DFT results

InGaZnO<sub>4</sub> (amorphous), O atom (bonded to 2 In and 1 Ga; 3.45 Å from the defect) at an O vacancy holding two H (charge 0; as two H on metals; the missing O was bonded to 2 In and 1 Zn; nearest metals In at 2.0 Å, In at 2.4 Å, Zn at 3.2 Å, Ga at 3.3 Å and Ga at 3.6 Å); r2SCAN meta-GGA (remark: such values missed their lab check; a learned potential made the glass); oxygen-17 quadrupolar coupling C_Q: 6.44 MHz; electric field gradient asymmetry parameter: 0.30